First-principles data

Task: estimate the HSE result for ordered Rb₀.₅Na₀.₅PbSb₀.₂₅As₀.₇₅ (space group Cm).
Answer: hole conductivity effective mass (directional harmonic mean) 0.387 m_e and energy relative to the composition-weighted average of RbNaPb₂As₂ and RbNaPb₂Sb₂ in their P3m1 forms 3.846 meV per atom

Task: estimate the GGA-PBEsol result for In₄Al₃PAs₆ (space group R3m) (remark: doubtful: it relaxed to a cell whose proportions differ from the given one's by over 8%).
Answer: calculated widest band gap in the vicinity of the Fermi level 0.389 eV and calculated gap between the highest occupied and lowest unoccupied levels 0.389 eV

Q: What does r²SCAN give for a neutral O interstitial in Rb2Mn3S4 (space group Ibam) (36-atom cell) (remark: not the ground state)?
A: The net spin magnetization integrated over the cell is 60 μ_B and the largest single-site spin moment (m_max) is 4.413 μ_B.

Q: What does MACE-MPA-0 (machine-learned potential) give for the point defect Mn_In (11-fold site) in Ni₂In₃ (space group P3̄m1) (sublattice concentration 1/18)?
A: The energy of substitution is 0.60 eV.

Q: What does r²SCAN give for a neutral Bi-on-P antisite in Ba5Bi2P (space group P-1) (32-atom cell)?
A: The DOS within ~0.4 eV of EF is 0.547 states/eV per atom.

Task: estimate the GGA-PBEsol result for Cd₆Se₅Te (space group Pm).
Answer: calculated widest band gap in the vicinity of the Fermi level 0.251 eV and calculated gap between the highest occupied and lowest unoccupied levels 0.251 eV

Task: estimate the rVV10 result for ordered Sr₀.₅Ca₁.₅SCl₂ (space group Pm).
Answer: ΔEf -2.52 eV per atom

Task: estimate the N12-SX result for the (010) face of Mg₂ZnO₃ (space group Cmmm) (19.1 Å thick).
Answer: VBM depth below vacuum 4.96 eV